First-principles data

orthorhombic Ga1 Hf2 Si1 (No. 31); PBE (remark: doubtful: it includes the strain energy of another functional's geometry); heat of formation: -0.65 eV/atom
CaMg2Bi2 (P-3m1); r2SCAN (remark: doubtful: it includes the strain energy of another functional's geometry); heat of formation: -0.70 eV/atom
rhombohedral Bi1 Ge1 Sb1 Se4 (No. 160), ultrathin sheet, 1-layer slab; LDA (remark: doubtful: it includes the strain energy of another functional's geometry); heat of formation: -0.25 eV/atom
tetragonal Co12 Nb1 Ta1 Ti2 (No. 139); PBEsol; heat of formation: -0.27 eV/atom
orthorhombic C1 Re2 Si1 Y1 (No. 63); PET-OMat-S (machine-learned potential); heat of formation: -0.48 eV/atom
orthorhombic Ba3 O9 Sn1 Zr2 (No. 65); PBEsol; heat of formation: -3.22 eV/atom
monoclinic Ge1 Se6 Sn2 (No. 12); r2SCAN (remark: doubtful: it includes the strain energy of another functional's geometry); heat of formation: -0.33 eV/atom
orthorhombic Pb3 S2 Se1 (No. 71); PBEsol; heat of formation: -0.54 eV/atom
orthorhombic Ba1 O6 Sr1 Zr2 (No. 38); MACE-MPA-0 (machine-learned potential); heat of formation: -3.37 eV/atom
manganese aluminium boride MAB phase; PET-OMat-S (machine-learned potential); heat of formation: -0.50 eV/atom
Al1 Ga4 In1 Se6, ultrathin sheet; PBE+D3 (remark: doubtful: it includes the strain energy of another functional's geometry); heat of formation: -0.55 eV/atom
monoclinic Mg3 O5 Zn2 (No. 12); PBE (remark: doubtful: it includes the strain energy of another functional's geometry); heat of formation: -2.18 eV/atom
Sn2P2IBr (Cm); PBEsol; heat of formation: -0.14 eV/atom
Al1 In1 Se2, ultrathin sheet; PBEsol; heat of formation: -0.50 eV/atom
rhombohedral Ag1 Bi2 Cu1 Li4 (No. 160); PET-OMat-S (machine-learned potential); heat of formation: -0.31 eV/atom
orthorhombic Cd2 S3 Se1 Zn2 (No. 38); MACE-MPA-0 (machine-learned potential); heat of formation: -0.70 eV/atom